Computed values

SiO₂(0001) (α-quartz, 9.7 geminal SiOH/nm²), etch step (*O)SiF3 + H(g) → *O• + SiHF3(g) (H• breaking the last Si-O back bond, from the Si side; once the site has reacted with 1 HF), 1.44 nm² supercell | rev-vdW-DF2//r2SCAN+rVV10 (remark: r2SCAN+rVV10 missed its lab check on barriers; a lower path may exist; semilocal DFT tends to lower or remove radicals' barriers) | Ea (from the adsorbed state): 1.47 eV | transition-state energy relative to the separated reactants: 1.43 eV | Ea,rev (from adsorbed products): 0.08 eV | effective barrier (largest energy rise from an earlier to a later state along the pathway, including desorption): 1.76 eV
β-Si₃N₄(0001) surface with 6.0 NH₂/nm² and 6.0 NH/nm², reaction N-H* + PO(OMe)3 → N-PO(OMe)2* + MeOH (first ligand exchange), 1.50 nm² surface cell | RPBE//r2SCAN+rVV10 (remark: r2SCAN+rVV10 missed its lab check on barriers) | activation energy Ea measured from the adsorbed state: 2.27 eV | transition-state energy relative to the separated reactants: 2.41 eV | activation barrier for the reverse reaction, starting from the adsorbed products: 2.11 eV | effective barrier with desorption included (largest climb from any state to a later one along the reaction path): 2.41 eV
Ge(111) terminated with one H per outermost Ge atom, etch step (*Ge)GeF3 + F(g) → *Ge• + GeF4(g) (F• breaking the last Ge-Ge back bond), surface unit cell of 1.25 nm² | RPBE//r2SCAN+rVV10 (remark: r2SCAN+rVV10 missed its lab check on barriers; a barrierless path may exist; a lower path may exist; any barrier to the etchant's arrival is left out; its electronic state is in doubt; no saddle was found; semilocal DFT tends to lower or remove radicals' barriers) | activation energy referenced to the starting configuration of the path: 0.05 eV
Si(100)(2×1)-F, one F atop each dimer atom, etch step (*Si)GeF3 → *SiF + GeF2(g) (GeF2 leaving; once the site has reacted with 2 F2; Ge in place of the reacting Si atom), surface unit cell of 1.18 nm² | HSE06-D3(BJ)//r2SCAN+rVV10 (remark: r2SCAN+rVV10 missed its lab check on barriers) | E_act: 1.20 eV